First-principles data

| Compound | System | Functional | Remark | Result |
|---|---|---|---|---|
| orthorhombic MgZnO2 (Pmc2₁) doped with Mo at 3.12% of the Mg sites, i.e. 6.6×10²⁰ Mo per cm³ | ordered alloy, periodic array of neutral dopants, at the undoped r2SCAN lattice, site symmetry 1 | r2SCAN | the same calculation in HSE06 missed its lab check; another form is close in energy, and other methods may prefer it | change in optical m* on switching on spin-orbit coupling for the pristine host in the rigid-band approximation (RBA) at the same n-type carrier density 0.0 % |
| ZnTe (F-43m) at a substitutional I doping level of 5.6×10²⁰ cm⁻³ (Te-site dopant fraction x = 3.12%) | host at its undoped r2SCAN+rVV10 lattice constants, with regularly spaced neutral dopants | r2SCAN | the same calculation in HSE06 missed its lab check | change in optical m* on switching on spin-orbit coupling for the pristine host in the rigid-band approximation (RBA) at the same n-type carrier density 1 % |
| 2H-MoS2 (P63/mmc) with Re on 3.12% of the Mo sites (5.8×10²⁰ cm⁻³) | bulk layered crystal, periodic array of neutral dopants, at the undoped r2SCAN+rVV10 lattice | r²SCAN on r²SCAN+rVV10 geometries | the same calculation in HSE06 missed its lab check | change in optical m* on switching on spin-orbit coupling for the pristine host in the rigid-band approximation (RBA) at the same n-type carrier density 0.0 % |
| InN (space group P63mc) with 1.39% O occupancy of the N sites (4.5×10²⁰ O atoms per cm³) | periodically repeated neutral dopants, lattice constants fixed at the undoped r2SCAN values | r2SCAN | the same calculation in HSE06 missed its lab check | change in optical m* on switching on spin-orbit coupling for the pristine host in the rigid-band approximation (RBA) at the same n-type carrier density 0.0 % |
| α-phase Ga2O3 (R-3c) where Hf occupies 1.56% of the Ga sites, dopant density 6.5 × 10²⁰ cm⁻³ | periodically repeated neutral dopants, lattice constants fixed at the undoped r2SCAN values | r2SCAN | the same calculation in HSE06 missed its lab check | change in optical m* on switching on spin-orbit coupling for the pristine host in the rigid-band approximation (RBA) at the same n-type carrier density 0.0 % |
| BAs (F-43m) with Be on 3.12% of the B sites (1.1×10²¹ cm⁻³) | periodic array of neutral dopants, at the undoped r2SCAN lattice | r2SCAN | the same calculation in HSE06 missed its lab check | relative SOC shift of the hole optical mass in the pristine crystal under equivalent rigid-band hole doping 10 % |
| wurtzite-phase CdS (P6_3mc) with an Br concentration of 5.5×10²⁰ cm⁻³ (2.78% of the S sites) | host at its undoped r2SCAN+rVV10 lattice constants, with regularly spaced neutral dopants | r2SCAN | the same calculation in HSE06 missed its lab check | change in optical m* on switching on spin-orbit coupling for the pristine host in the rigid-band approximation (RBA) at the same n-type carrier density 0.0 % |
| hexagonal 2H-MoSe2 (P63/mmc) with Se sites 2.08% occupied by Sb (6.7×10²⁰ dopants/cm³) | bulk layered phase, periodic dopants (q = 0), cell fixed to the undoped r2SCAN+rVV10 lattice | r²SCAN on r²SCAN+rVV10 geometries | the same calculation in HSE06 missed its lab check | relative SOC shift of the hole optical mass in the pristine crystal under equivalent rigid-band hole doping 0.0 % |
| β-Ga2O3 (space group C2/m) doped with 6.3×10²⁰ cm⁻³ Nb substituting for 1.67% of the Ga | ordered neutral dopants, site coordinated by 6 O, undoped-host r2SCAN lattice, site symmetry Cs | r2SCAN | the same calculation in HSE06 missed its lab check; dopant states pin the Fermi level, so the carrier count is an estimate | change in optical m* on switching on spin-orbit coupling for the pristine host in the rigid-band approximation (RBA) at the same n-type carrier density 0.0 % |